First-principles data

crystal & symmetry & case & method & remark & result \\
\hline
hexagonal Pt$_{5}$In & P$\bar{6}$2m & - & PBEsol+SOC & - & density of states within about 0.4 eV of the Fermi level 0.944 states/eV per atom \\
Zr3Ti3Sn2Si & P-62m & Hf substituting for Zr, 1 in 9 & HSE06 & - & substitution energy 0.3 eV \\
triclinic MgAu$_{8}$Ga$_{2}$ & P$\bar{1}$ & point defect Ga$_\text{Au}$[0] (site 4 of 4), 33-atom cell, from the pure elements & r2SCAN & - & defect formation energy 0.3 eV \\
triclinic VMo$_{2}$S$_{4}$ & P$\bar{1}$ & point defect Cr$_\text{V}$, 1 in 4 & PBEsol+DMFT & - & largest lasting moment of a d shell in the paramagnet 3.102 μB; largest instantaneous moment of a d shell 3.385 μB \\
tetragonal Nb$_{4}$Co$_{5}$Sb$_{5}$ & I$\bar{4}$ & point defect Sb$_\text{Co}$[0] (8-fold site), 28-atom cell & r2SCAN & - & mean outward shift of the defect site's first shell of neighbours 0.231 Å; largest shift of a host atom 0.382 Å \\
cubic ZrIrCoZn & F$\bar{4}$3m & (110) face, 4.3 Å film & PBEsol+DMFT & - & calculated band gap 0.0 eV \\
tetragonal MgHfZrZn & P4mm & - & HISS+SOC & - & calculated band gap 0.0 eV \\
LaPtCu4 & F-43m & Ga substituting for Pt, 1 in 4 & rev-vdW-DF2 & - & density of states within about 0.4 eV of the Fermi level 0.426 states/eV per atom \\
monoclinic Pt$_{8}$PdAl$_{2}$ & C2/m & - & r²SCAN+SOC & - & volume 15 Å³/atom \\
BaRh2Ge2 & I4/mmm & - & BEEF-vdW & - & calculated band gap 0.0 eV \\
triclinic Ti$_{2}$SnS$_{2}$SeTe$_{3}$ & P1 & - & r²SCAN+D3(BJ) & - & density 5.289 g/cm³; mean distance to the nearest neighbour 2.585 Å; lattice constant a 6.443 Å; lattice constant b 6.520 Å; lattice constant c 7.338 Å; mean distance from Ti to its 6 nearest neighbours 2.639 Å \\
tetragonal Sc$_{5}$IrPt$_{4}$ & P4/mmm & point defect V$_\text{Sc}$[0] (site 2 of 3), 40-atom cell, from the pure elements & PET-OMAD-S (machine-learned potential) & - & defect formation energy 3.0 eV \\
BaPdGeSi2 & I4mm & - & LDA & - & density of states within about 0.4 eV of the Fermi level 0.344 states/eV per atom \\
tetragonal Sc$_{2}$ZrIn & I$\bar{4}$m2 & - & SCAN+rVV10 & doubtful: it includes the strain energy of another functional's geometry & energy of formation -0.3 eV/atom \\
CoPt2Ni2Si4 & P3m1 & (11-20) surface, 3.9 Å film & HSE06 & - & density of states within about 0.2 eV of the Fermi level 0.457 states/eV per atom \\
rhombohedral PdNiF$_{2}$ & R$\bar{3}$m & (11$\bar{2}$0) face, 8.6 Å film & PBEsol & - & net moment 0.5 μB/atom \\